Computed values

Formula	Space group	Functional	EFG tensor eigenvalue V_zz for Tl [×10²¹ V/m²]	EFG asymmetry parameter η at the Tl site
monoclinic O9P3Tl	No. 9	r2SCAN	7.83	0.84